Computed values

Task: estimate the r²SCAN result for Sc2Ir2Al in Immm.
Answer: Fermi-level density of states g(EF) in the presence of SOC 0.39 per eV per atom and binding energy per atom relative to free atoms (SOC included) 5.90 eV per atom

Task: estimate the r²SCAN result for As2BaCu in Fmm2, #42.
Answer: formation energy from the elements -0.70 eV per atom

Q: What does r²SCAN give for Ba2Ir3RhSn4 in P-4m2, #115?
A: The barium 5p occupation number per atom is 6.0, the Ba 5p-band center vs. EF (occupied states) is -13.27 eV, the rhodium 4d occupation number per atom is 8.6, the Rh 4d-band center vs. EF (occupied states) is -2.34 eV, the iridium 5d occupation number per atom is 8.3 and the Ir 5d-band center vs. EF (occupied states) is -2.39 eV.

Q: What does r²SCAN give for AsSTi in Immm, #71?
A: The σ_abs/V for a small spherical nanoparticle in water at λ = 400–700 nm is 9.9 μm²/μm³ and the σ_abs/V for a small spherical nanoparticle in water at λ = 700–1350 nm is 3.6 μm²/μm³.

Q: What does r2SCAN+rVV10 give for BrCl2K5O in Immm, #71?
A: The Vzz(O) is -2.01 ×10²¹ V/m², the O quadrupolar asymmetry parameter ηQ is 0.59, the modulus of the oxygen nuclear quadrupole coupling e²Qq/h is 1.24 MHz, the highest ν_NQR(O) is 0.352 MHz, the Vzz(Br) is 2.72 ×10²¹ V/m² and the Br quadrupolar asymmetry parameter ηQ is 0.23.

Q: What does r2SCAN+rVV10 give for C12H8FeN4S2 in C2/c, #15?
A: The average electron effective mass is 1.70 mₑ.

Task: estimate the r2SCAN+U result for ordered PuBr0.5Cl2.5 in Pm, #6.
Answer: band center ε_3p − E_VBM of occupied Cl states -2.76 eV

Q: What does r²SCAN give for ClLaO4Se in C2/m, #12?
A: The mean Bader effective charge QB of La is 2.29 e, the mean Bader effective charge QB of Se is 3.05 e, the mean Bader effective charge QB of Cl is -0.72 e and the mean Bader effective charge QB of O is -1.16 e.

Q: What does r²SCAN give for BaCu2SbAs in P4/nmm?
A: The Im ε_inter at ħω = 3 eV is 15 and the Im ε_inter at ħω = 5 eV is 7.7.

Task: estimate the r²SCAN result for ScPd2Zn3 in P6/mmm.
Answer: unscreened Drude plasma energy 6.09 eV, smallest principal Drude plasma energy ħω_p 5.41 eV, first (lowest) plasmon energy 11.86 eV, LSPR quality factor −ε′/ε″ (λ = 633 nm) 0.58, solar absorptance of an opaque sample 35 % and visible light transmission (VLT) through a 10 nm film 40 %

Task: estimate the r²SCAN result for Cu2O6RhTe in P-1, #2.
Answer: E above hull 109 meV per atom, crystal binding energy relative to isolated atoms 4.06 eV per atom, density 6.13 g/cc and ΔHf (incl. SOC) -0.800 eV per atom

Q: What does r²SCAN give for CaPd6Ti in P4/mmm, #123?
A: The Vzz(Ca) is 0.33 ×10²¹ V/m², the Ca quadrupolar asymmetry parameter ηQ is 0.00, the modulus of the calcium nuclear quadrupole coupling e²Qq/h is 0.323 MHz, the highest ν_NQR(Ca) is 0.069 MHz, the Vzz(Ti) is -0.31 ×10²¹ V/m² and the Ti quadrupolar asymmetry parameter ηQ is 0.00.

Task: estimate the r²SCAN result for Ni3Sb4U3 in I-43d, #220.
Answer: formation energy from the elements -0.65 eV per atom

Task: estimate the r²SCAN result for Al4CaLaNi2 in Amm2, #38.
Answer: aluminum 3p occupation number per atom 2.4 and Al 3p-band center vs. EF (occupied states) -2.72 eV

Task: estimate the r2SCAN shifted to the HSE06 gap result for AgBiO6Sr3 in R-3c, #167.
Answer: threshold energy for direct absorption of 1 per micrometer 3.35 eV, calculated absorption onset relative to the band gap 0.76 eV, threshold energy for direct absorption of 10 per micrometer 4.25 eV, direct absorption coefficient at 589 nm 0.00 per μm and η_max of an ideal 0.5 μm thick solar cell (direct transitions only) 3.3 %

Task: estimate the r²SCAN result for Al3FeYb2 in R-3m, #166.
Answer: plasma frequency 3.10 eV, rms electron group velocity at EF 3.10 ×10⁵ m/s, resistivity–mean free path product (ρλ) 17.8 ×10⁻¹⁶ Ω m², lowest Drude plasma frequency 3.10 eV, highest plasma frequency ωp in any direction 3.12 eV and best-axis ρλ 17.5 ×10⁻¹⁶ Ω m²